First-principles data

Within TPSS, Y2MgP2Br2 (space group R3m) is found to have an electron effective mass m* of 0.40 m₀.